| Formula | Symmetry | System | Functional | Remark | ε(0) |
|---|---|---|---|---|---|
| YSc$_{3}$O$_{8}$ | Cm | (010) plane strained biaxially by -1.6% | GGA-PBEsol | - | 13.1 |
| Mg3Zn2Se5 | I-4m2 | - | r2SCAN meta-GGA | - | 7.8 |
| ordered Rb$_{0.25}$K$_{0.5}$Na$_{0.25}$Br | P2/m | (001) plane strained biaxially by +3% | r2SCAN meta-GGA | - | 8.0 |
| ordered Mg$_{0.75}$Zn$_{0.25}$O | Pm | - | r2SCAN meta-GGA | - | 6.4 |
| SrO$_{2}$ | Cmcm | under biaxial strain of +2% in the (001) plane, other dimensions fixed | r2SCAN meta-GGA | - | 6.8 |
| Be$_{3}$HgTe$_{4}$ | P-43m | (110) plane strained biaxially by -3% | DFT-LDA | doubtful | 11.3 |
| RbNaPtC2 | P3m1 | - | GGA-PBEsol | doubtful | 23.0 |
| Sn$_{3}$AsO$_{4}$F$_{3}$ | R3 | - | GGA-PBEsol | - | 18.2 |
| KGaS$_{2}$ | I4/mcm | - | GGA-PBEsol | - | 8.4 |
| ordered Ba$_{0.5}$Sr$_{0.5}$SeO$_{4}$ | R-3 | - | r2SCAN meta-GGA | - | 9.2 |
| CsNa$_{2}$H$_{2}$F | Immm | - | r2SCAN+D3(BJ) | - | 8.0 |
| K$_{2}$ThAu$_{2}$Te$_{4}$ | C2/m | - | GGA-PBEsol | doubtful | 15.4 |
| BaPdO$_{3}$ | P6$_{3}$mc | - | GGA-PBEsol | - | 15.0 |
| BeMg3SeTeS2 | Cm | +0.8% uniaxial strain along [010] | r2SCAN meta-GGA | - | 7.3 |
| Ag2ZnSiTe4 | I-4 | - | GGA-PBEsol | doubtful | 13.5 |
| LiLaO$_{2}$ | R-3m | - | r2SCAN meta-GGA | - | 14.3 |